We ran PW91 on RbLiSr2Cl6 in P4/mmm (at p = 3 GPa) and found that its cell volume per atom is 31.9 Å³ per atom.
We ran SevenNet-l3i5 (machine-learned potential) on Sn7Si9 in R3m and found that its frequency of the lowest Γ-point optical mode (negative values denote imaginary frequencies) is 24.13 cm-1.